First-principles data

formula	space group	case	experiment	method	result
β-Si3N4	P63/m	(0001) surface, 7.3 Å film	Si3N4 (amorphous): electron affinity 2 eV	PBE	electron affinity 3.81 eV
ordered Mg0.5Zn0.5Te0.25Se0.75	R3m	-	-	PBEsol	hole mass (harmonic mean over directions) 0.381 m_e; shear modulus (Hill average) 18.75 GPa; Young's modulus (Hill average) 50.01 GPa; elastic constant C11 79.09 GPa; elastic constant C12 35.38 GPa; elastic constant C13 32.73 GPa